First-principles data

B3LYP-D4/C-PCM gives the second intermediate in the aqueous cleavage of the Ge-O bond of Ge(OH)3-OSiH3 (a cluster model of SiGe's oxide) by acid hydrolysis with H3O⁺ (1 further explicit water, etchant at 1 mol/L, associative path; at this point: adduct) a germanium–oxygen separation along the bond to the leaving group of 1.950 Å.
B3LYP-D4/C-PCM predicts that the second transition state in the aqueous cleavage of the Ge-O bond of Ge(OH)3-OSiH3 (a cluster model of SiGe's oxide) by HF2⁻ (6 further explicit waters, etchant at 1 mol/L, associative path; at this point: Ge-O breaks and H transfer) has a germanium–oxygen separation along the bond to the leaving group of 2.479 Å and an absolute value of the imaginary frequency of 98 cm^-1.
B3LYP-D4/C-PCM predicts that the first transition state in the aqueous cleavage of the Ge-O bond of Ge(OH)3-OSiH3 (a cluster model of SiGe's oxide) by H3PO4 (6 further explicit waters, etchant at 1 mol/L, associative path; at this point: Ge-O forms) has a germanium–oxygen separation along the bond to the leaving group of 1.790 Å, an absolute value of the imaginary frequency of 65 cm^-1, a forming Ge–O bond distance of 2.532 Å and an angle θ between the incipient bond and the bond to the leaving group (LG) of 82 deg.